Computed values

NiAs(10-10) [P6_3/mmc]/VN(100) [Fm-3m] by r2SCAN+rVV10 => ideal work of separation 1.11 J/m^2, shortest interatomic distance across the interface 2.55 angstrom, Φ(NiAs) − Φ(VN) 1.33 eV
NbC on top of AlP(110) by r2SCAN with HSE06 band edges (remark: this method failed a lab check: a barrier's change between two contacts on one III–V crystal; this method failed a lab check: a barrier's change between two nitrides or other such compounds on Si or Ge) => electron barrier height 0.53 eV, hole barrier height 1.73 eV
La2SiO5(10-1) [P2_1/c]/HfS2(0001) [P-3m1] by r2SCAN+rVV10 => ideal work of separation 0.34 J/m^2, shortest interatomic distance across the interface 2.92 angstrom, interfacial dipole shift 0.14 eV
Ga3Pt/a-Al2O3 interface by r2SCAN with HSE06 band edges (remark: a learned potential made the glass; doubtful) => hole barrier height 4.473 eV
Pd-for-Ti substitution at the TiSi/Si interface, TiSi(111) ∥ Si(001), 1.12×10¹⁴ atoms/cm² by DFT-r2SCAN (remark: another sort of site lies lower; an idealized interface; this method failed its lab check) => Φ_Bn 0.42 eV, Schottky barrier height to p-type material, φ_Bp 0.36 eV
Mo_Ni at the NiSi0.5Ge0.5(10-1)/Si0.5Ge0.5(111) interface, 1.88×10¹⁴ atoms/cm² by DFT-HSE06 (remark: an idealized interface; the same calculation in r2SCAN failed its lab check) => energy of segregation to the interface from within NiSi0.5Ge0.5 -0.93 eV, dopant-induced shift of the electron Schottky barrier 0.18 eV
amorphous SiO2/largely crystalline HfO2 with a mixed oxide layer of 75% Po and 25% Lu by DFT-r2SCAN (remark: a learned potential made the glass) => increase in total thickness (Δd) 2.983 angstrom, ΔE per cation vs. crystalline oxide -0.031 eV
YF3(010)/Ni(111) interface by r2SCAN+rVV10 (remark: this method failed a lab check: a work of adhesion's change between two substrates) => ideal work of separation 0.48 J/m^2, min(W_sep, 2γ_metal) 0.48 J/m^2, equilibrium wetting angle θ_eq 144 degrees
AlAs1−xSbx (x = 0.5625)/InxGa1−xAs (x = 0.625) (substrate: InP(001)) by HSE06 + spin-orbit coupling => CBO (In0.625Ga0.375As relative to AlAs0.4375Sb0.5625) -0.974 eV, VBO (AlAs0.4375Sb0.5625 relative to In0.625Ga0.375As) 0.030 eV, theoretical band gap of AlAs0.4375Sb0.5625 1.480 eV, theoretical band gap of In0.625Ga0.375As 0.536 eV
(001)-oriented MoSi2 contact on (110)-oriented silicon, with nitrogen substituted for silicon at the interface, 0.8×10¹⁴ atoms/cm² by DFT-r2SCAN (remark: another sort of site lies lower; the contact is strongly strained; the reference site may not be converged; an idealized interface; this method failed its lab check) => E(impurity at interface) − E(impurity in bulk Si) -1.66 eV, energy of segregation to the interface from within MoSi2 -3.50 eV
TiSi2(010) [Cmcm]/NiS(02-21) [R3m] by r2SCAN+rVV10 => ideal work of separation 2.99 J/m^2, shortest interatomic distance across the interface 2.19 angstrom, Φ(TiSi2) − Φ(NiS) -1.20 eV
ZrS(001) [P4/nmm]/ZnAl2O4(100) [Fd-3m] by r2SCAN+rVV10 => shortest interatomic distance across the interface 2.13 angstrom, interfacial dipole shift -1.65 eV